First-principles data

We ran r2SCAN meta-GGA on orthorhombic Mg1 Te3 Zn2 (Imm2, no. 44) and found that its mass per unit volume is 4.92 g/cc, its E_compound − E_competing phases is 13 meV atom⁻¹ and its cohesive energy (E_coh) is 2.63 eV per atom. We ran a calculation of effective masses (r2SCAN on HSE06+D3's structure, without spin-orbit coupling) on wurtzstannite Cu2CdGeS4 and found that its energy separation between the CBM and the opposite-spin conduction band edge is 0.00 eV, its energy of the next band above the CBM at the same k-point, relative to the CBM is 0.71 eV, its closest approach in energy of the top valence band to the next lower band around the VBM is 0.02 eV, its smallest principal effective mass of holes is 0.50 m_e, its effective hole mass mh* along the direction of largest mass is 1.98 m_e and its absolute VBM offset between spin channels is 0.00 eV. We ran r2SCAN meta-GGA on monoclinic Mg1 O10 P2 Ti2 (P2_1/c, no. 14) and found that its incompressibility is 113 GPa. We ran r2SCAN+rVV10 on a neutral In vacancy in YInS2 (R-3m) and found that its change in net magnetic moment per vacancy is 0.00 μB. We ran r2SCAN+rVV10 on tetragonal Ge2 Hf1 Zr2 (P4/mbm, no. 127) and found that its shear modulus of elasticity is 91 GPa and its Young's modulus (Y) is 224 GPa. When iseite (Mn2Mo3O8) is calculated with HSE06 (on a learned potential's structures, which DFT didn't relax again where its forces were small, with any size correction from that potential's own relaxations, and in HSE06's lattice), the Em (Cu_i, lowest-barrier path, HSE06) is 0.694 eV. When trigonal C3 Hf1 Ta2 (P-3m1, no. 164) is calculated with r2SCAN meta-GGA, the incompressibility is 308 GPa. When orthorhombic Au5 Pd6 Zr1 (Cmmm, no. 65) is calculated with r2SCAN meta-GGA, the net magnetic moment μ is 0.0 μ_B/atom. When hexagonal CoO is calculated with r2SCAN+U, the energy lowering from the most stable collinear to a spiral spin structure is 0.7 meV per magnetic atom, the twist rate of the spin spiral is 422 ° per nm, the spin-spiral period is 9 angstrom and the departure from collinearity between the closest mutually rotated neighbouring moments in the spiral is 68 °. When monoclinic Li3 O6 Sb1 Zn2 (C2/m, no. 12) is calculated with the study of doping limits (r2SCAN, against HSE06's band edges), the n-type pinning energy below the CBM is 1.75 eV and the p-type pinning level E_pin − E_VBM is 1.37 eV. We ran r2SCANh on Ag8Hf4NbO4(PO4)7 (P1) and found that its calculated bandgap is 3.5 eV. We ran r2SCAN meta-GGA on orthorhombic H4 Mg1 Rb2 (Pnma, no. 62) and found that its net magnetic moment μ is 0.0 μ_B/atom. When the (110) face of L21 Cu2HfAl is calculated with r2SCAN meta-GGA (remark: on (110), next to Al, Cu and Hf), the r²SCAN co-adsorption energy of adjacent N2 fragments is -2.97 eV. When monoclinic Cu1 H1 O5 S1 Tl1 (P2_1/m, no. 11) is calculated with r2SCAN+U+rVV10, the E_form is -1.3 eV per atom. We ran band alignment (HSE06, as a correction to r2SCAN+U+rVV10) on the (121) face of orthorhombic Cr1 O3 Tm1 (Pnma, no. 62) (remark: about 0.3 eV more on a face of like energy; 4f levels left out) and found that its electron injection barrier from GaAs at the most stable face (HSE06) is 1.40 eV. When orthorhombic La2 O4 Se1 Si1 (Pbcm, no. 57) is calculated with an estimate of Ce³⁺'s light (r2SCAN+U ΔSCF and a learned potential's force constants), the estimated ΔE_Stokes(Ce³⁺) is 0.13 eV and the estimated spectral width of each of the two luminescence bands of trivalent cerium at 300 K is 141 meV. We ran r2SCAN meta-GGA on a neutral sodium vacancy in monoclinic Au3 Cs3 Na1 (C2/m, no. 12) (Na-rich chemical potentials) and found that its formation energy E_f is 0.3 eV. We ran r2SCAN meta-GGA on rhombohedral Mo3 Nb3 Si1 Sn1 (R3, no. 146) and found that its mass per unit volume is 8.97 g/cc, its E_compound − E_competing phases is 41 meV atom⁻¹, its cohesive energy (E_coh) is 5.79 eV per atom and its electronic DOS g(EF) is 0.38 per eV per atom. We ran the study of a defect (r2SCAN, along one configuration coordinate) on Ni on In's site in brownmillerite Sr2In2O5 (Ima2) and found that its FWHM of the defect emission band at 300 K is 0.52 eV and its defect electron-phonon coupling strength (Huang-Rhys S) is 13.0. When the (001) face of tetragonal S2 Ta3 (I4/mmm, no. 139) is calculated with r2SCAN+D4, the work function Φ is 3.9 eV. We ran r2SCAN meta-GGA on tetragonal In1 Ni2 Ti2 (P4_2/mnm, no. 136) and found that its incompressibility is 151 GPa. When rhombohedral Co2 Cu3 Ni6 (R-3m, no. 166) is calculated with r2SCAN meta-GGA, the net transport spin polarization along the majority-spin direction is 36 %, the smallest principal value of the plasma frequency tensor is 5.05 eV, the largest principal plasma frequency is 7.01 eV, the product of bulk resistivity and electron mean free path is 6.5 10⁻¹⁶ Ω m², the resistivity–mean free path product along the most favorable axis is 5.2 10⁻¹⁶ Ω m² and the resistivity times electron mean free path along the axis where the product is largest is 14.0 10⁻¹⁶ Ω m². We ran r2SCAN+rVV10 on Ca3Ti2O7 (Cmc21) and found that its E_form is -3.5 eV per atom. Experimentally, it has a formation enthalpy of -3.412 eV/atom (298 K). When orthorhombic Au12 In3 Zn1 (Pmm2, no. 25) is calculated with r2SCAN meta-GGA, the energy cost of the most favourable interchange of two atoms of different species is -0.01 eV.